DFT-PBEsol gives TaTi3C2Ge2 [Pmm2] a ΔEf of -0.38 eV atom⁻¹. DFT-PBEsol predicts that monoclinic Cs2CoSeSF [Cm, monoclinic] (remark: doubtful: it relaxed to a cell whose proportions differ from the given one's by over 8%) has a ΔEf of -1.25 eV atom⁻¹. DFT (LDA) gives cubic IrNi [Pm-3m, cubic] a ΔEf of 0.15 eV atom⁻¹. DFT-r2SCAN predicts that Pb3Hg2Se2Te3 [Immm] has a ΔEf of -0.32 eV atom⁻¹. N12 gives hexagonal MoMnNi6 [P-6m2, hexagonal] (remark: doubtful: it includes the strain energy of another functional's geometry) a ΔEf of -0.05 eV atom⁻¹. DFT-HSE06 predicts that Cs2KZrOF5 [I4mm] has a ΔEf of -3.26 eV atom⁻¹. SCAN+rVV10 predicts that tetragonal W8Re [I4/mmm, tetragonal] has a ΔEf of 0.01 eV atom⁻¹. DFT-r2SCAN gives rhombohedral PbGe8C [R3m, rhombohedral] a ΔEf of 0.39 eV atom⁻¹. DFT-r2SCAN predicts that orthorhombic Cr2NiSn3 [Cmmm, orthorhombic] has a ΔEf of 0.06 eV atom⁻¹. DFT-PBEsol predicts that tetragonal HfTa3Mo4 [P4/mmm, tetragonal] has a ΔEf of -0.14 eV atom⁻¹. DFT-HSE06 predicts that trigonal Pb2In2S3Po2 [P-3m1, trigonal] (remark: doubtful: it includes the strain energy of another functional's geometry) has a ΔEf of -0.39 eV atom⁻¹. DFT-HSE06 gives tetragonal UIrGa5 [P4/mmm, tetragonal] a ΔEf of -0.52 eV atom⁻¹. N12 predicts that AgCuIn2S4 [I-42m] has a ΔEf of -0.39 eV atom⁻¹. DFT-r2SCAN predicts that orthorhombic Hf2Mn2N [Cmmm, orthorhombic] has a ΔEf of -0.74 eV atom⁻¹. MACE-MPA-0 (machine-learned potential) predicts that monoclinic C2H6Zn [P21/c, monoclinic] (remark: doubtful: it includes the strain energy of another functional's geometry) has a ΔEf of -0.16 eV atom⁻¹. DFT-HSE06 gives ZnInAsTe [R3m] (remark: doubtful: it includes the strain energy of another functional's geometry) a ΔEf of -0.48 eV atom⁻¹. DFT-HSE06 gives tetragonal Cu4Ni [I4/mmm, tetragonal] (remark: doubtful: it includes the strain energy of another functional's geometry) a ΔEf of 0.06 eV atom⁻¹. DFT-r2SCAN predicts that Zr3Cr2C2N3 [R3m] (remark: doubtful: it includes the strain energy of another functional's geometry) has a ΔEf of -1.06 eV atom⁻¹. AM05 gives hexagonal V4AuAlC2 [P-6m2, hexagonal] (remark: doubtful: it includes the strain energy of another functional's geometry) a ΔEf of -0.52 eV atom⁻¹. DFT-r2SCAN gives orthorhombic BaZn2Si [Cmcm, orthorhombic] a ΔEf of -0.25 eV atom⁻¹. DFT-r2SCAN gives rhombohedral Rb2InBiI6 [R3, rhombohedral] a ΔEf of -1.15 eV atom⁻¹. LAK gives In3IrO6 [R-3] (remark: doubtful: it includes the strain energy of another functional's geometry) a ΔEf of -1.70 eV atom⁻¹. BEEF-vdW predicts that tetragonal BaTeSe2 [P4mm, tetragonal] has a ΔEf of -1.08 eV atom⁻¹. DFT-PBEsol predicts that rhombohedral SrMg2Au2Pb2 [R-3m, rhombohedral] has a ΔEf of -0.42 eV atom⁻¹. DFT-PBEsol predicts that orthorhombic Hf3Mn5Zn2 [Amm2, orthorhombic] (remark: doubtful) has a ΔEf of -0.03 eV atom⁻¹. MACE-MPA-0 (machine-learned potential) gives monoclinic La2Sc4Bi2S [Cm, monoclinic] a ΔEf of -0.73 eV atom⁻¹. r²SCAN+rVV10 gives monoclinic NbMn2Te6 [C2/m, monoclinic] (remark: doubtful: it includes the strain energy of another functional's geometry) a ΔEf of -0.38 eV atom⁻¹. rev-vdW-DF2 gives tetragonal AuSnBi [I4mm, tetragonal] a ΔEf of -0.03 eV atom⁻¹. DFT-HSE06 gives hexagonal RhCo7 [P-6m2, hexagonal] a ΔEf of -0.10 eV atom⁻¹. DFT-HSE06 predicts that rhombohedral HfAlS2 [R-3m, rhombohedral] (remark: doubtful: it includes the strain energy of another functional's geometry) has a ΔEf of -1.04 eV atom⁻¹. rVV10 predicts that orthorhombic ordered Mo0.5W0.5NbSe4 [Pmm2, orthorhombic] has a ΔEf of -0.65 eV atom⁻¹. DFT-PBEsol gives cubic Sb2Ir2O7 [Fd-3m, cubic] a ΔEf of -1.09 eV atom⁻¹.